| crystal | space group | system | method | remark | result |
|---|---|---|---|---|---|
| C | Fd-3m | Si on C's site next to interstitial C, charge +1, spin 1/2, about Cs symmetry, nucleus: C with 3 C at 1.52 to 1.53 Å and 1 Si at 1.76 Å, 4.04 Å from the atom with the most spin | PBEsol on HSE06 geometries | - | ¹³C isotropic hyperfine parameter a_iso 20.9 MHz; b(¹³C) (where A∥ = a + 2b) 3.41 MHz; Voronoi spin population of the atom 0.026 electrons |
| diamond cubic silicon | Fd-3m | complex formed by the nitrogen interstitial and germanium on a lattice site, total spin moment of 0 μB in the +1 charge state and 1 μB in the 0 charge state | r²SCAN | such values missed their lab check | E(q = +1, R_eq of q = 0) − E(q = +1, R_eq of q = +1) 0.16 eV; Huang–Rhys factor in charge state +1, starting from the geometry of charge state 0 9.2; effective vibrational quantum ħΩ at charge +1 along the generalized coordinate Q between charge states +1 and 0 17 meV; E(q = 0, R_eq of q = +1) − E(q = 0, R_eq of q = 0) 0.10 eV; Huang–Rhys factor in charge state 0, starting from the geometry of charge state +1 4.3; effective vibrational quantum ħΩ at charge 0 along the generalized coordinate Q between charge states +1 and 0 22 meV |
| vitreous LaAlO₃ | - | reaction Al-O + CH3OH → Al-OCH3 + H-O of one molecule with one Al-O bond, attack on Al with 4 O ligands, at one bond of length 1.72 Å selected for a low TS, leaving O attached to 1 Al and 2 La at 103° and 143° relative to the bond | r2SCAN on r2SCAN+rVV10 geometries | not checked against measurements; a learned potential made the glass; other bonds change too; the search is unsure in glasses with a metal | reactant complex energy with respect to the isolated molecule and the empty glass 0.62 eV |
| gaseous AlC12H33OSi3 in the saturated vapor over solid Al2(C4H11OSi)2(CH2SiMe3)4 (C4H11OSi has SMILES C[Si](C)(C)C[O-], CH2SiMe3 has SMILES C[Si](C)(C)[CH2-]) | - | molecular crystal, space group P-1, Z = 2 in the primitive cell, hypothetical structure based on the Ga analogue | PBE0-D4//rev-vdW-DF2 | the same calculation in rev-vdW-DF2 missed its lab check on differences between like compounds; melting and decomposition are ignored; this method overstates metal-organics' vapor pressures, on average over tenfold | gas-phase mole fraction at the 1 Torr saturation temperature 3.9e-08 |
| bare amorphous InGaZnO4 | - | band of the umbrella of CH3 bonded to two Zn (mixed with the umbrella of CH3 bonded to Ga; one mode per cell) at the reacting site after the step AlMe2* → AlMe* + Me* (earlier: AlMe3 monomer dissociates at its bond to Me), 1.2 nm² cell | rev-vdW-DF2 | such values missed their lab check in r2SCAN+rVV10; one small patch, and a learned potential made the glass; the product may have lower forms | harmonic frequency ω 1190 cm-1 |
| gas-phase addition of HBr to WO₂Cl₂ to form WO(OH)BrCl₂ | - | - | ωB97X-D3(BJ) | - | entropy of reaction at 298 K and 1 bar -132.9 J/(mol K); vibrational zero-point term in Δ_rH 12.8 kJ/mol |
| AlN with 8.33% cation-site Y doping in the layered-hexagonal (h-BN-type) phase, layers held planar | - | ε_xx = ε_yy = -1% referred to the wurtzite phase's (0001) plane, one SQS realization, Al₄₄Y₄N₄₈ | r²SCAN | not checked against measurements | relative energy (wurtzite film = 0) 486.8 meV per formula unit |
| aqueous-phase reaction of HF, aided by H₃O⁺, with the silicon nitride model compound Si(OH)₃-NHSi(NH₂)₃ to break the Si–N bond | - | reactants plus 3 explicit H2O, preformed etchant complex conc. 1 M, associative mechanism | PBE0-D3(BJ)/SMD//B3LYP-D4 | this method missed its lab check | Gibbs free energy of the product complex relative to the separated reactants at 25 °C -86.9 kJ/mol |
| amorphous indium zinc oxide with an atomic In:Zn ratio of 2:1 | - | O atom (bonded to 2 In and 1 Zn; to 3 In and 1 Zn without the defect; 1.60 Å from the defect) at an O vacancy (charge +2; the missing O was bonded to 3 In and 1 Zn; nearest metals In at 2.3 Å, In at 2.5 Å, In at 2.6 Å, In at 2.8 Å and Zn at 2.9 Å) | HSE06 on r2SCAN geometries | such values missed their lab check; a learned potential made the glass; includes a lasting rearrangement of the glass | ¹⁷O quadrupolar coupling constant C_Q -4.92 MHz |
| single W adatom on Cu(111) with Zr in a quarter of its top layer | - | - | transition-state theory on RPBE with r2SCAN+rVV10's prefactor | not checked against measurements; the adatom is metastable, as it's lower once it enters or rearranges the surface; the added element's arrangement is assumed; the prefactor is assumed, and may be tenfold off | surface exchange rate per path for the adatom at 25 °C 11000 s⁻¹; surface exchange rate per path for the adatom at 100 °C 440000 s⁻¹; surface exchange rate per path for the adatom at 250 °C 3.1e+07 s⁻¹; surface exchange rate per path for the adatom at 400 °C 3.2e+08 s⁻¹ |
| bare Ru(0001) | - | band of the antisymmetric C-H stretch of CH3 bonded to N (10 modes per cell) at the reacting site after the step Ti(NMe2)4 → Ti(NMe2)3* + NMe2*, 1.0 nm² cell | PBEsol | not checked against measurements; the product may have lower forms | infrared band strength per cell for out-of-plane polarisation 85 km/mol |
| alpha-alumina | - | complex formed by a nitrogen-for-oxygen substitution and a magnesium-for-aluminum substitution, charge +1, C1 symmetry, local vibrational mode: the only one, mainly a stretch of O-N | r²SCAN | its lab check passed, but had no case like this; may lie within the host's longitudinal optical band | change in harmonic vibrational wavenumber when magnesium-26 replaces magnesium-24 in the defect center -0.9 cm-1 |
| hydroxylated (101) face of α-cristobalite (SiO₂) bearing 4.9 Q³ silanols per nm² | - | etch step (*O)SiF(CH3)2 + H2O(g) → *OH + SiF(CH3)2(OH)(g) (H2O breaking the last Si-O back bond), simulation cell of 1.63 nm² | transition-state theory on r2SCAN+rVV10 | this method missed its lab check on barriers | log₁₀[r(1 Torr, 250 °C)/s⁻¹] for reaction from the gas phase (r per free site) -6.7; log₁₀[r(1 Torr, 600 °C)/s⁻¹] for reaction from the gas phase (r per free site) -3.3; log₁₀[k(25 °C)/s⁻¹] for reaction from the adsorbed complex -13.5; log₁₀[k(250 °C)/s⁻¹] for reaction from the adsorbed complex -2.5; log₁₀[k(600 °C)/s⁻¹] for reaction from the adsorbed complex 3.2 |
| amorphous In-Ga oxide (In:Ga = 2:1) | - | Ga atom (neighbours O at 1.85, 1.87 and 1.87 Å; H at 1.58 Å; nearest metal Ga at 2.88 Å; 1.58 Å from the defect) at interstitial H (charge -1; as H on metal; nearest metals Ga at 1.6 Å, In at 2.3 Å, In at 2.9 Å, In at 3.5 Å and In at 3.6 Å) | r²SCAN | such values missed their lab check; a learned potential made the glass; usually not the lowest form at this charge; includes a lasting rearrangement of the glass | ⁷¹Ga quadrupole coupling constant (C_Q) -22.6 MHz; quadrupolar asymmetry parameter η_Q 0.52 |
| gaseous Hf(NEt2)3 | - | name: tris(diethylamido)hafnium | G0W0@ωB97X-D3(BJ)//ωB97X-D3(BJ) | not checked against measurements | E_B of occupied level 7 (numbered from the HOMO, degenerate levels grouped) 12.4 eV; E_B of occupied level 8 (numbered from the HOMO, degenerate levels grouped) 12.9 eV; E_B of occupied level 9 (numbered from the HOMO, degenerate levels grouped) 13.3 eV; E_B of occupied level 10 (numbered from the HOMO, degenerate levels grouped) 13.6 eV; E_B of occupied level 11 (numbered from the HOMO, degenerate levels grouped) 14.1 eV; E_B of occupied level 12 (numbered from the HOMO, degenerate levels grouped) 14.3 eV |
| the product complex of the gas-phase ligand exchange Nb(N(CH3)2)5 + Si2H6 → NbH(N(CH3)2)4 + CH3N(CH3)SiH2SiH3 | - | singlet | PW6B95-D3(BJ)//ωB97X-D3(BJ) | not checked against measurements | enthalpy minus the summed enthalpies of the isolated reactants, all at 298 K -11.5 kJ/mol |
| HfZrO₄ (HZO) | P2₁ | potassium interstitial, ordered alloy | DD-RSH-CAM | a lower state may be missing; the carriers may be the host's own; this method missed its lab check on levels | no-phonon line energy for hole trapping by the defect in charge state 0 5.42 eV; reorganization energy for hole capture by the q = 0 defect 1.27 eV; mean energy of the phonons coupled to hole capture by a centre of charge 0 60 meV; lower limit of the Huang-Rhys parameter for hole capture at q = 0 21.3; ΔE_b (classical, nonradiative hole capture, q = 0) 3.37 eV; PL peak position for radiative hole capture by the 0 charge state 4.14 eV |
| β-gallium oxide | C2/m | complex formed by a gallium vacancy and a magnesium-for-gallium substitution, on two Ga sites with 4 and 6 O neighbours (mean bond lengths 1.84 and 2.00 Å, respectively), total moment 1 μB at q = +1 and 2 μB at q = 0, metastable geometry at q = +1 and 0 | HSE06 | the same atoms are lower as another defect; may be a broken-symmetry spin state; one charge is never the lowest (negative U); the pair isn't bound at some charges; such values missed their lab check | emission bandwidth at 0 K for electron capture by a center of charge +1 0.53 eV |
| CoH(PF₃)₄* → CoH(PF₃)₃* + PF₃* on Co/Si-terminated CoSi(100) with 14.1 Si/nm² preadsorbed | - | in-plane cell area 1.56 nm² | r2SCAN+rVV10//rev-vdW-DF2 | the same calculation in rev-vdW-DF2 missed its lab check on clean surfaces' barriers; the slab's lower magnetic state isn't used | activation barrier relative to the adsorbed reactant 1.44 eV; apparent activation barrier, referenced to the gas-phase reactant 0.74 eV |
| CH4 adsorbed on GaN(10-10), with one F on each top Ga and one H on each top N | - | coverage 1.01 per nm², intact | RPBE-D3//r2SCAN+rVV10 | not checked against measurements | ΔE_ads (negative means binding) -0.23 eV |
| bare cubic TaN(100), distorted | - | C atom (bonded to 3 H and C; one of 8 alike) of intact adsorbed Ti(OiPr)4, coverage 0.65 per nm² | r2SCAN ΔSCF on r2SCAN+rVV10 geometries | not checked against measurements; the thin slab distorts; the surface is metastable, as it has a lower form; the slab is probably too thin, so it may be 0.4 eV off; the hole is probably overscreened in this small cell | core-level C 1s binding-energy shift (relative to C bonded to 3 H and C in gaseous Ti(OiPr)4, after adding the adsorbate-free surface's work function) -1.06 eV; final-state (screening) part of the C 1s shift (relative to C bonded to 3 H and C in gaseous Ti(OiPr)4, after adding the adsorbate-free surface's work function) -1.87 eV |
| fully strained Al₀.₂₅Ga₀.₇₅N on (0001) GaN | - | Ga atom (bonded to 1 H at 1.83 Å and 4 N at 1.97 to 2.02 Å; bonded to the added H; 3.5 Å into the GaN from the interface at the Ga face (0001) of GaN) at interstitial H (charge -1; 2.9 Å into the GaN from the interface at the Ga face (0001) of GaN) in a stack | r2SCAN ΔSCF on HSE06 geometries | atoms' shifts narrowly missed their lab check; one small model of the interface; the alloy is an ordered stand-in | ΔE_B(Ga 2p) with respect to the mean E_B inside the GaN without the defect -0.67 eV |
| amorphous mixed oxide of indium, gallium and zinc in the atomic proportions 1:3:2 | - | Zn atom (with a share of the trapped electrons; neighbours O at 1.94, 1.99 and 2.08 Å; nearest metal Zn at 2.43 Å; 4.3 Å from the defect) at an O vacancy holding one H (charge -1; as H on metal; the missing O was bonded to 2 Ga and 2 Zn; nearest metals Ga at 1.8 Å, Zn at 2.2 Å, Ga at 2.4 Å, Zn at 3.3 Å and Ga at 3.6 Å) | LAK on r2SCAN geometries | such values missed their lab check; a learned potential made the glass; metals trap two of the electrons, and in HSE06 such forms are almost never as stable as charge +1; the sign means little, as η is near 1 | ⁶⁷Zn quadrupole coupling constant (C_Q) -14.9 MHz; quadrupolar asymmetry parameter η_Q 0.88 |
| monoclinic P21/c Hf₀.₅Zr₀.₅O₂ with 6.25% cation-site Ba doping and 3.12% of O sites vacant for charge compensation | - | film constrained in plane to the (111) net of the polar phase, biaxially strained by 0%, own lowest-energy orientation, alloy modeled by one Hf₁₅Zr₁₅Ba₂O₆₂ SQS | r2SCAN+rVV10 | not checked against measurements | minimum pseudocubic lattice parameter 5.143 Å; b_pc (a_pc ≤ b_pc ≤ c_pc) 5.166 Å; long-axis lattice parameter of the pseudocubic cell 5.437 Å |